First-principles data

[GGA-PBEsol] La2AuGe (lanthanum gold germanide) in Fm-3m, (110) surface plane, 10.5 Å thick: surface energy = 0.8 J/m2
[r²SCAN] intermetallic CoGa2Al6 (001) in Immm, 18.7 Å thick: surface energy = 1.0 J/m2
[PET-OMat-S (machine-learned potential)] intermetallic Zr6FeCo5 (010) in Cmmm, 20.0 Å thick: surface energy = 1.4 J/m2
[EAM (force field)] intermetallic NiCu2Al (11-20) in R3m, 7.9 Å thick: surface energy = 1.6 J/m2
[GGA-PBEsol] ZrSnO4 (zirconium tin oxide) in C2/c, (010) surface plane, 10.6 Å thick: surface energy = 0.9 J/m2
[r²SCAN] IrRhGe4 in I41/amd, (110) surface, 4.2 Å film: surface energy = 1.0 J/m2
[r2SCAN+rVV10] Ni3Bi2Te2 in C2/m, (001) surface, 11.5 Å film: surface energy = 0.6 J/m2
[vdW-DF-cx] intermetallic VRuIrGa (110) in F-43m, 4.2 Å thick (remark: doubtful: it includes the strain energy of another functional's geometry): surface energy = 2.3 J/m2